| crystal | space group | functional | AMSET carrier mobility at an n-type doping level of 10¹⁹ cm⁻³ and T = 300 K [cm²/(V s)] |
|---|---|---|---|
| Zn2Ge2SbAs3 | C2 | AMSET without the carriers' screening of phonons (r²SCAN's bands fitted to HSE06's, with spin-orbit coupling) | 1715 |